Computed values

A surface Zr atom (bonded to 6 O, and to O of the adsorbate; 1.8 Å below the adsorbate-free surface's top heavy atom) beside intact adsorbed MoO2Cl2 on hydroxylated monoclinic ZrO2(-111), with 4.5 bridging OH per nm² (coverage 0.75 per nm²) was studied in PBEsol ΔSCF on r2SCAN+rVV10 geometries (remark: its lab check passed, but had no case like this; its calibration, in a metal, may not carry over; a bond of the surface opens; less sure for a transition metal in a compound), where its Zr 3d5/2 XPS binding energy referred to the vacuum level of the surface before adsorption and calibrated to a single measured peak equals 185.89 eV.